Calculated properties

* reaction Rh(cod)(Cp)* → Rh(cyclo[CH2CH2CHCHCH2CHCHCH])(Cp)* + H* on Rh(111) precovered with 7.6 O per nm², 1.57 nm² cell, cod: 1,5-cyclooctadiene: harmonic transition-state theory on rev-vdW-DF2 (remark: this method missed its lab check on clean surfaces' barriers; the layer rearranges into a higher form than its reference, and a lower one may exist; the layer has a lower arrangement that the search missed; the search may have missed a lower arrangement of the layer; may be too fast, as any rise to the separated fragments isn't counted) base-10 logarithm of the forward reaction rate constant in s⁻¹ at 200 °C 5.8, base-10 logarithm of the forward reaction rate constant in s⁻¹ at 300 °C 7.2, base-10 logarithm of the forward reaction rate constant in s⁻¹ at 400 °C 8.2
* reaction Al(C<sub>2</sub>H<sub>5</sub>)<sub>2</sub>(acac)* → Al(C<sub>2</sub>H<sub>5</sub>)<sub>2</sub>* + acac* on Al-terminated NiAl(100), acac: acetylacetonate: harmonic transition-state theory on rev-vdW-DF2 (remark: this method missed its lab check on barriers; only an estimate, as no saddle converged) base-10 logarithm of the forward reaction rate constant in s⁻¹ at 200 °C 3.2, base-10 logarithm of the forward reaction rate constant in s⁻¹ at 300 °C 5.1, base-10 logarithm of the forward reaction rate constant in s⁻¹ at 400 °C 6.5, log10 of the reverse reaction rate per site in s⁻¹ at unit coverages and 300 °C 5.6, log10 of the reaction probability per incident gas molecule at 300 °C 0.0
* reaction Ru(cymene)(tmm)* + O* → Ru(cyclo[C(C(CH3)2)CHCHC(CH3)CHCH])(tmm)* + OH* on Ru(0001) precovered with 5.0 O per nm², 1.59 nm² cell, cymene: p-cymene, tmm: trimethylenemethane: harmonic transition-state theory on r2SCAN+rVV10//rev-vdW-DF2 (remark: the same calculation in rev-vdW-DF2 missed its lab check on clean surfaces' barriers; may be too fast, as any rise to the separated fragments isn't counted) log10 k<sub>fwd</sub> (s⁻¹ per site, unit coverages) at 200 °C -2.9, log10 k<sub>fwd</sub> (s⁻¹ per site, unit coverages) at 300 °C 0.2, log10 k<sub>fwd</sub> (s⁻¹ per site, unit coverages) at 400 °C 2.4
* adsorbed CH<sub>3</sub>C(CH<sub>2</sub>)OH → adsorbed CH<sub>3</sub>C(CH)OH + adsorbed H on η2-CuAl(001) with Al/Cu termination, lattice axes labelled so that b < c < a: harmonic transition-state theory on rev-vdW-DF2 (remark: this method missed its lab check on barriers) base-10 logarithm of the forward reaction rate constant in s⁻¹ at 200 °C -0.9, base-10 logarithm of the forward reaction rate constant in s⁻¹ at 300 °C 1.7, base-10 logarithm of the forward reaction rate constant in s⁻¹ at 400 °C 3.6, log10 of the reverse reaction rate per site in s⁻¹ at unit coverages and 300 °C 5.0, log10 of the reaction probability per incident gas molecule at 300 °C -1.7